Os incorporated on the Ga sublattice (Os_{Ga}) in β-Ga2O3 (C2/m, #12) (charge +2, spin 3/2, on the Ga site with 6 O at a mean 2.00 Å, about Cs symmetry, nucleus: Ga with 4 O at 1.81 to 1.93 Å, 3.47 Å from the atom with the most spin, mean of 2 alike) was studied in r²SCAN on HSE06 geometries, where its quadrupole coupling eQVzz/h of ⁶⁹Ga equals 28.4 MHz and its net spin on the atom (in its Voronoi cell) equals 0.004 electrons.

Within PBEsol on HSE06 geometries, the Mn-Be pair (Mn_{Ga}–Be_{i}) in wurtzite GaN (P63mc, #186) (charge +2, spin 2, about Cs symmetry, nucleus: Ga with 4 N at 1.92 to 1.95 Å, 3.24 Å from the atom with the most spin, mean of 2 alike) (remark: the sign means little, as η is near 1) is found to have a quadrupole coupling eQVzz/h of ⁶⁹Ga of 5.90 MHz.

Re incorporated on the Ga sublattice (Re_{Ga}) in monoclinic GaInO4Zn (P2/m, #10) (Ga and Zn ordered in rows, charge +2, spin 1, about Cs symmetry, nucleus: Ga with 4 O at 1.85 to 1.91 Å, 3.26 Å from the atom with the most spin) was studied in r²SCAN on HSE06 geometries, where its quadrupole coupling eQVzz/h of ⁶⁹Ga equals 11.1 MHz and its net spin on the atom (in its Voronoi cell) equals 0.010 electrons.

Within PBEsol on HSE06 geometries, the Ga-N pair (Ga_{Al}–N_{O}) in α-Al2O3 (R-3c, #167) (charge 0, spin 1/2, about C1 symmetry, nucleus: Ga with 1 N at 1.89 Å and 5 O at 1.90 to 2.09 Å, part of the defect, 1.89 Å from the atom with the most spin) is found to have a quadrupole coupling eQVzz/h of ⁶⁹Ga of -24.1 MHz and a net spin on the atom (in its Voronoi cell) of 0.004 electrons.